Q: What does DFT-r2SCAN give for Na6O(SO4)2 [Fm-3m, No. 225]?
A: The mean phonon frequency ⟨ω⟩ for Na atoms is 197 cm^-1, the mean phonon frequency ⟨ω⟩ for S atoms is 682 cm^-1 and the mean phonon frequency ⟨ω⟩ for O atoms is 481 cm^-1.

Q: What does r2SCAN+rVV10 give for AuF [P21/m]?
A: The phonon band centre is 205 cm^-1, the θD (from mean phonon frequency) is 394 K, the width of the widest forbidden frequency range between phonon bands is 27 cm^-1, the vibrational zero-point energy is 38.2 meV per atom and the gravimetric heat capacity at constant volume (298 K) is 0.208 J g⁻¹ K⁻¹.

Task: estimate the r2SCAN+rVV10 result for rhombohedral Sb2Se3.
Answer: phonon band centre 105 cm^-1, θD (from mean phonon frequency) 201 K, width of the widest forbidden frequency range between phonon bands 0 cm^-1, vibrational zero-point energy 19.5 meV per atom and gravimetric heat capacity at constant volume (298 K) 0.253 J g⁻¹ K⁻¹
Experimentally, Sb2Se3 (orthorhombic, Pnma) has a Debye temperature of 240 K.

Q: What does DFT-r2SCAN give for hexagonal YPO4 [P6222, No. 180]?
A: The mean phonon frequency ⟨ω⟩ for Y atoms is 177 cm^-1, the mean phonon frequency ⟨ω⟩ for P atoms is 657 cm^-1 and the mean phonon frequency ⟨ω⟩ for O atoms is 507 cm^-1.

Task: estimate the DFT-r2SCAN result for pavonite (AgBi3S5).
Answer: mean phonon frequency ⟨ω⟩ for Ag atoms 59 cm^-1, mean phonon frequency ⟨ω⟩ for Bi atoms 74 cm^-1 and mean phonon frequency ⟨ω⟩ for S atoms 196 cm^-1

Task: estimate the DFT-r2SCAN result for Pb(OH)Cl [Pnma, No. 62].
Answer: mean phonon frequency ⟨ω⟩ for Pb atoms 67 cm^-1, mean phonon frequency ⟨ω⟩ for O atoms 365 cm^-1, mean phonon frequency ⟨ω⟩ for H atoms 1586 cm^-1 and mean phonon frequency ⟨ω⟩ for Cl atoms 113 cm^-1

Q: What does r2SCAN+rVV10 give for HgGa4As4Se [R3m, No. 160]?
A: The mean phonon frequency ⟨ω⟩ for Hg atoms is 64 cm^-1, the mean phonon frequency ⟨ω⟩ for Ga atoms is 177 cm^-1, the mean phonon frequency ⟨ω⟩ for As atoms is 185 cm^-1 and the mean phonon frequency ⟨ω⟩ for Se atoms is 153 cm^-1.

Q: What does DFT-r2SCAN give for HfSnO4 [I-4m2, No. 119]?
A: The mean phonon frequency ⟨ω⟩ for Hf atoms is 173 cm^-1, the mean phonon frequency ⟨ω⟩ for Sn atoms is 218 cm^-1 and the mean phonon frequency ⟨ω⟩ for O atoms is 454 cm^-1.

Q: What does r2SCAN+rVV10 give for Se2S [P21, No. 4]?
A: The mean phonon frequency ⟨ω⟩ for Se atoms is 131 cm^-1 and the mean phonon frequency ⟨ω⟩ for S atoms is 230 cm^-1.

Q: What does r2SCAN+U+rVV10 give for AgCoF6 [P-1, No. 2]?
A: The mean phonon frequency ⟨ω⟩ for Ag atoms is 201 cm^-1, the mean phonon frequency ⟨ω⟩ for Co atoms is 262 cm^-1 and the mean phonon frequency ⟨ω⟩ for F atoms is 301 cm^-1.

Task: estimate the DFT-r2SCAN result for Ba3CaRu2O9 [P-3m1, No. 164].
Answer: mean phonon frequency ⟨ω⟩ for Ba atoms 100 cm^-1, mean phonon frequency ⟨ω⟩ for Ca atoms 270 cm^-1, mean phonon frequency ⟨ω⟩ for Ru atoms 261 cm^-1 and mean phonon frequency ⟨ω⟩ for O atoms 388 cm^-1

Q: What does DFT-r2SCAN give for NaTlO2 [R-3m, No. 166]?
A: The mean phonon frequency ⟨ω⟩ for Na atoms is 190 cm^-1, the mean phonon frequency ⟨ω⟩ for Tl atoms is 112 cm^-1 and the mean phonon frequency ⟨ω⟩ for O atoms is 338 cm^-1.